DFT results

When LiFe<sub>2</sub>CrV<sub>2</sub>O<sub>8</sub> [Cm, no. 8] is calculated with r2SCAN+U, the V/N is 10.4 Å³/atom. We ran r²SCAN on RuGa<sub>2</sub>Al [P4<sub>2</sub>/mnm, no. 136] and found that its density is 6.37 g/cc, its energy above the convex hull of competing phases is 84 meV/atom and its cohesive energy (E<sub>coh</sub>) is 4.30 eV/atom. We ran DD-r2SCANH on Co3AlO6 [R3] and found that its calculated energy gap is 3.27 eV. We ran HSE on Ti<sub>3</sub>TeO<sub>8</sub> [P2/c, no. 13] and found that its V/N is 11.2 Å³/atom. When Rb<sub>2</sub>Si<sub>4</sub>O<sub>9</sub> [P6<sub>3</sub>/m, no. 176] is calculated with r²SCAN, the net magnetic moment μ is 0.00 Bohr magnetons per atom. We ran r2SCAN+rVV10 on Ba<sub>8</sub>AgP<sub>5</sub> [P2<sub>1</sub>/m, no. 11] and found that its bulk modulus B is 28 GPa. We ran r2SCAN+rVV10 on Sr<sub>4</sub>PdH<sub>3</sub>O<sub>3</sub> [I4mm, no. 107] and found that its density is 5.19 g/cc, its energy above the convex hull of competing phases is 98 meV/atom, its cohesive energy (E<sub>coh</sub>) is 4.36 eV/atom and its N(E<sub>F</sub>) is 0.04 per eV per atom. When Y<sub>2</sub>Cu<sub>12</sub>MgO<sub>16</sub> [Fm-3, no. 202] is calculated with r2SCAN+U, the shear elastic modulus is 29 GPa and the Young's modulus of elasticity is 82 GPa. In the lab, GeO2 (rutile, P42/mnm) shows a band gap of 4.68 eV. In the lab, GeO2 (tetragonal, P42/mnm) shows a density of 6.239 g/cm³ (298 K). When germanium dioxide [Pbca, no. 61] is calculated with HSEsol, the calculated E<sub>g</sub>^dir is 4.41 eV, the density is 6.14 g/cc and the energy above the convex hull of competing phases is 63 meV/atom. We ran r2SCAN+rVV10 on alpha-magnesium chloride [R-3m, no. 166] and found that its net magnetic moment μ is 0.00 Bohr magnetons per atom. When Tl<sub>2</sub>In<sub>10</sub>Sn<sub>3</sub>Te<sub>19</sub> [C2, no. 5] (temperature: 300) is calculated with Boltzmann equation in PET-MAD, on a structure that the potential relaxed and DFT didn't, the average κ<sub>L</sub> at 300 K (MLIP, BTE) is 0.21 W m-1 K-1, the lattice thermal conductivity (LTC) along the highest-LTC direction, MLFF-based BTE, 300 K is 0.24 W m-1 K-1, the lattice thermal conductivity along the least conductive direction at 300 K (BTE, machine-learned potential) is 0.17 W m-1 K-1, the highest-to-lowest directional ratio of lattice thermal conductivity κ<sub>l</sub> at 300 K obtained by solving the BTE with a machine learning potential (MLP) is 1.40, the average lattice thermal conductivity without isotope scattering at 300 K from the Boltzmann transport equation with a machine-learned interatomic potential is 0.21 W m-1 K-1 and the average phonon linewidth as a percentage of frequency at 300 K from a BTE calculation with a machine learning potential (MLP) is 3.37 %. When Be<sub>2</sub>SiC<sub>2</sub> [Ibca, no. 73] is calculated with HSE, the calculated E<sub>g</sub>^dir is 1.65 eV. When the (10-1) surface of ZnZr4N6 [C2/m] is calculated with GGA-PBEsol, the surface energy γ is 1.34 J/m². When Sc<sub>6</sub>Fe<sub>17</sub>Ga<sub>6</sub>As [Fm-3m, no. 225] is calculated with r²SCAN, the maximum on-site magnetic moment is 2.90 Bohr magnetons, the magnetic polarization J is 1.15 T, the magnitude of the spin polarisation P at the Fermi energy is 32 % and the energy by which FM order is favored over the best competing order is 37 meV per magnetic atom. When tetragonal MnCs3H5 [I4/mcm, #140] is calculated with r²SCAN, the maximum on-site magnetic moment is 3.44 Bohr magnetons, the magnetic polarization J is 0.00 T and the energy by which FM order is favored over the best competing order is -7 meV per magnetic atom. When LuBi3O6 [P1] is calculated with r²SCAN, the V/N is 15.8 Å³/atom. We ran GW (G0W0 from r2SCAN) on MgSi3P2 [I-4m2] and found that its calculated energy gap is 1.00 eV. When AuAlGeTe<sub>4</sub> [I-4, no. 82] (temperature: 300, mass of: Au, mass: 107.9) is calculated with Boltzmann equation in r2SCAN+rVV10, with Au's mass set to 107.9, the wave-like tunneling fraction of the lattice thermal conductivity at 300 K from the Boltzmann transport equation in r2SCAN with the mass of one element altered is 2.98 %, the 4-phonon to total scattering rate ratio τ<sub>4ph</sub>⁻¹/τ<sub>tot</sub>⁻¹ for heat-carrying modes with one element's mass rescaled (phonon BTE, r2SCAN, 300 K) is 19.4 %, the Λ<sub>50</sub> at 300 K (phonon BTE, r2SCAN, mass of one element changed) is 54.5 nm, the a-axis lattice thermal conductivity κ<sub>lat</sub> at 300 K with mass substitution on one element (r2SCAN, phonon BTE) is 2.09 W m-1 K-1, the b-direction κ<sub>ph</sub> at 300 K from the Peierls–Boltzmann equation at the r²SCAN level, with one element assigned a different atomic mass is 2.09 W m-1 K-1 and the phonon thermal conductivity in the c direction at 300 K from the BTE with r2SCAN force constants and one element assigned a different mass is 1.89 W m-1 K-1. When trifluorosulfonium tetrafluoroborate(211) surface [P-4, no. 81] is calculated with r2SCAN+rVV10, the surface energy γ is 0.10 J/m². When PbCu2WO6 [Cmcm] is calculated with r2SCAN+U, the bulk modulus B is 82 GPa. When Ca2AuIn8 [P4/mmm] is calculated with r²SCAN, the formation energy is -0.38 eV/atom. We ran r2SCAN+rVV10 on lanthanum oxyiodide [Imm2, no. 44] and found that its density is 5.84 g/cc, its energy above the convex hull of competing phases is 29 meV/atom, its cohesive energy (E<sub>coh</sub>) is 5.92 eV/atom and its N(E<sub>F</sub>) is 0.00 per eV per atom. We ran r²SCAN on Cu<sub>7</sub>Be<sub>6</sub>(01-12) surface [R-3m, no. 166] and found that its surface energy γ is 2.13 J/m². When VW<sub>2</sub>B<sub>6</sub> [R-3m, no. 166] is calculated with r2SCAN+rVV10, the calculated energy gap is 0.00 eV. We ran r2SCAN+rVV10 on the (001) surface of Cs6AuCd [Amm2] and found that its surface energy γ is 0.10 J/m². When Sc7B8O3 [P-3m1] is calculated with r2SCAN, harmonic, the r2SCAN-calculated lowest optical vibrational frequency at Γ (minus sign for imaginary modes) is 90 cm⁻¹, the highest Γ-point phonon frequency without LO-TO splitting (r2SCAN) is 828 cm⁻¹, the lowest wavenumber of the cell-doubling phonons calculated with r2SCAN (negative if imaginary) is 46 cm⁻¹, the largest imaginary phonon frequency (r2SCAN, given as negative, 0 if none) is 0 cm⁻¹, the ω<sub>max</sub> (r2SCAN) is 828 cm⁻¹ and the ⟨ω<sub>ph</sub>⟩ (r2SCAN) is 444 cm⁻¹. When AgZn<sub>2</sub>AlO<sub>4</sub>(101) surface [I-42m, no. 121] is calculated with r²SCAN, the surface energy γ is 0.95 J/m². We ran r²SCAN on CrAlGe(113) surface [Fdd2, no. 43] and found that its surface energy γ is 1.13 J/m². We ran DD-r2SCANH with spin-orbit coupling on ZnBeS<sub>2</sub> [I-42d, no. 122] and found that its E<sub>g</sub>^dir − E<sub>g</sub> (DD-r2SCANH) is 0.00 eV. When K<sub>2</sub>TlW<sub>2</sub>Mo<sub>2</sub>O<sub>12</sub> [P-4m2, no. 115] (double counting: following, kelvin: 600, wavelength: 555) is calculated with r2SCAN+DMFT at 600 K with no U on the anions, paramagnetic, from the conductivity under 0.5 eV, the effective plasma frequency ω<sub>p</sub> from the DMFT optical spectral weight below 0.5 eV is 4.25 eV. When LiMgGa<sub>2</sub>AlTe<sub>4</sub> [P2<sub>1</sub>/c, no. 14] is calculated with r2SCAN+rVV10, the formation energy is -0.61 eV/atom. When Th<sub>5</sub>As<sub>4</sub>Se [I4/m, no. 87] is calculated with GGA-PBEsol, the net magnetic moment μ is 0.00 Bohr magnetons per atom.